Calculated properties

compound & theory & valence-band edge of LiF above that of Li2O [eV] & conduction-band edge of LiF above that of Li2O [eV] \\
\hline
Fm-3m LiF (100)/Fm-3m Li2O (111) heterojunction & r²SCAN+rVV10 with HSE06 band edges & -4.07 & 1.11 \\